Computed values

We ran r²SCAN+rVV10 on a single Ga adatom on graphene (remark: this method missed its lab check on barriers) and found that its hopping diffusion barrier in the easiest direction is 0.102 eV.
When interstitial H in amorphous InGaZnO4 of low density (5.24 g/cm³) (32 sampled sites that can trap electrons, Fermi level at the conduction band minimum) is calculated with HISS (remark: a learned potential made the glass), the share of sites whose stable charge is -1 is 28 %.
We ran LAK on r²SCAN geometries on an O atom (bonded to 1 Ga and 3 Zn; 3.32 Å from the defect) at an O vacancy holding one H (charge -1; as H on metal; the missing O was bonded to 1 Ga and 3 Zn; nearest metals Ga at 1.7 Å, Zn at 1.9 Å, Zn at 2.1 Å, Zn at 2.3 Å and Ga at 3.5 Å) in gallium zinc oxide (amorphous, 1 Ga per 2 Zn) (remark: such values missed their lab check; a learned potential made the glass; metals trap two of the electrons, and in HSE06 such forms are almost never as stable as charge +1) and found that its quadrupole coupling C_Q of ¹⁷O is 2.53 MHz.
When Pd(OH)(CH3C(NCH3)2) + e⁻ → Pd(OH) + [CH3C(NCH3)2]⁺ (rearranged) + 2 e⁻, gas phase (Me-amd: N,N'-dimethylacetamidinato) is calculated with ωB97M-V//ωB97X-D3(BJ) (remark: not checked against measurements), the thermochemical threshold energy at 0 K is 10.75 eV.
We ran HSE06 on a magnesium substitutional on gallium adjacent to an oxygen substitutional on phosphorus in GaP (charge -1, spin 1/2, about Cs symmetry, nucleus: P with 4 Ga at 2.35 to 2.37 Å, 2.36 Å from the atom with the most spin, mean of 2 alike) (remark: the isotropic part lacks core polarization) and found that its isotropic ³¹P hyperfine coupling a is 120 MHz and its axial ³¹P hyperfine coupling b (A∥ = a + 2b) is 16.8 MHz.
We ran LAK on r²SCAN geometries on an O atom (neighbours Ga at 1.83 Å (which has 4 O), Ga at 1.96 Å (4 O), In at 2.16 Å (4 O); 2.37 Å from the defect) at interstitial H (charge -1; as H on metal; nearest metals Ga at 1.7 Å, In at 1.9 Å, In at 2.3 Å, Zn at 3.2 Å and Ga at 3.5 Å) in amorphous In-Ga-Zn oxide (In:Ga:Zn = 3:1:2) (remark: such values missed their lab check; a learned potential made the glass; usually not the lowest form at this charge) and found that its quadrupole coupling C_Q of ¹⁷O is 4.28 MHz and its field-gradient asymmetry η is 0.34.
When the reaction SiH3Cl* → SiH2Cl* + H* on Si-terminated NbSi2(10-12) precovered with 3.9 N(CH3)2 per nm² (1.53 nm² cell) is calculated with harmonic transition-state theory on rev-vdW-DF2 (remark: this method missed its lab check on clean surfaces' barriers; an adsorbed state may be short-lived; the layer rearranges into a higher form than its reference, and a lower one may exist), the log10 of the forward rate constant in s⁻¹ (200 °C) is 10.6, the log10 of the forward rate constant in s⁻¹ (300 °C) is 10.6 and the log10 of the forward rate constant in s⁻¹ (400 °C) is 10.7.
When Zn-alloyed rock-salt MgO containing 1 Zn in place of Mg per 16 formula units (zero stress, Im-3m, pseudocubic axes a ≤ b ≤ c) is calculated with LDA (remark: the same calculation in r2SCAN+rVV10 missed its lab check), the soft-mode frequency along a is 397 cm-1, the soft-mode frequency along b is 397 cm-1, the soft-mode frequency along c is 397 cm-1, the soft-mode share of the ionic permittivity along a is 0.15, the soft-mode share of the ionic permittivity along b is 0.15 and the soft-mode share of the ionic permittivity along c is 0.15.
We ran RPBE//rev-vdW-DF2 on the reaction Ta(CH3O)5(NH)* → Ta(CH3O)5* + NH* on N-terminated ε-TaN(10-11) (remark: a much lower path may exist) and found that its activation barrier from the adsorbed reactant is 1.85 eV.
We ran r²SCAN+rVV10 on the removal of one surface atom as H2O(g) on initially bare bixbyite Y2O3(111), after adsorbing 4.6 HBr per nm² (1.94 nm² cell) (remark: not checked against measurements; a rebuilt layer, which a real surface needn't reach; an upper bound) and found that its removal energy (at the easiest site found, with any ligands taken from the surface) is 1.47 eV.
When a Zn atom (bonded to 4 O; 3.38 Å from the defect) at interstitial H (charge +1; as a hydroxyl; nearest metals Zn at 2.4 Å, Zn at 2.6 Å, Ga at 2.6 Å, In at 2.8 Å and Ga at 2.8 Å) in amorphous In-Ga-Zn oxide (In:Ga:Zn = 1:1:2) is calculated with LAK on r²SCAN geometries (remark: such values missed their lab check; a learned potential made the glass), the quadrupole coupling C_Q of ⁶⁷Zn is -7.2 MHz.
When a silicon substitutional on zirconium adjacent to the oxygen vacancy in m-ZrO2 (charge +1, spin 1/2, on the O site with 3 Zr at a mean 2.09 Å, about C1 symmetry, nucleus: Si with 4 O at 1.66 to 1.70 Å, part of the defect, 3.36 Å from the atom with the most spin) is calculated with r²SCAN on HSE06 geometries (remark: this charge is never the stable one; the isotropic part lacks core polarization), the isotropic ²⁹Si hyperfine coupling a is -5.41 MHz and the axial ²⁹Si hyperfine coupling b (A∥ = a + 2b) is -0.28 MHz.
We ran rev-vdW-DF2 on the band of the Al-O stretch of O bonded to two Al and Hf (one mode per cell) at the reacting site after the step O-H* + HfCl4 → O-HfCl3* + HCl on amorphous Al2O3 surface with 7.2 OH groups per nm² (1.1 nm² per periodic cell) (remark: such values missed their lab check in r2SCAN+rVV10; one small patch, and a learned potential made the glass; other bonds also changed, which the equation doesn't show; the product may have lower forms) and found that its harmonic wavenumber is 662 cm-1.
When BH2N(C(CH3)(NCH3))(CH3)* → Me-amd* + BH2* on the Ru(0001) surface (Me-amd: N,N'-dimethylacetamidinate) is calculated with harmonic transition-state theory on r²SCAN+rVV10//rev-vdW-DF2 (remark: the same calculation in rev-vdW-DF2 missed its lab check on barriers; a lower, chelated state may have been missed), the log10 of the forward rate constant in s⁻¹ (200 °C) is 4.3, the log10 of the forward rate constant in s⁻¹ (300 °C) is 6.1 and the log10 of the forward rate constant in s⁻¹ (400 °C) is 7.3.
When one impact of a neutral 25 eV F atom on monolayer MoS2 (incident along the normal, aimed at a point 0.1 Å from the highest Mo atom, on a line that passes 1.77 Å from S at the top and 1.80 Å from S at the top, slab at 0 K) is calculated with r²SCAN molecular dynamics (remark: not checked against measurements; one trajectory, not a mean), the number of the slab's bonds left broken is 0.00.
When RuCp2 adsorbed on α-cristobalite SiO2(101) with 4.9 OCH3 per nm² (undissociated, 0.61 molecules/nm²) is calculated with r²SCAN+rVV10 (remark: distant slab atoms move, so it may depend on the cell's size), the shortest nonbonded distance from adsorbate Ru to surface H is 3.21 Å.